DFT results

When dry ice (CO2) (at 1.5 GPa) is calculated with G0W0+BSE, the binding energy of the lowest direct exciton is 4.383 eV and the refractive index at 589 nm with excitons is 1.470. In experiments on CO2 (solid, Pa-3) at ambient pressure, the refractive index is 1.41 (at 589 nm).

We ran PET-OMAD-S (machine-learned potential) on HfPd3Te2Se6 in P1 and found that its volume is 21.6 Å³/atom.